First-principles data

1. Dy2O3 (space group Ia-3), interstitial Cr: r2SCAN distance from the Cr atom to its nearest neighbour, O (charge +5) 1.73 Å, distance from the Cr atom to its nearest neighbour, O (charge +4) 1.80 Å, distance from the Cr atom to its nearest neighbour, O (charge +3) 2.04 Å, distance from the Cr atom to its nearest neighbour, O (charge +1) 2.19 Å